LaYIn2S6 in Pmn21 by Hartree-Fock (remark: doubtful: it includes the strain energy of another functional's geometry) => mixing enthalpy with respect to Pnma YInS3 and Pnma LaInS3 4.164 meV per atom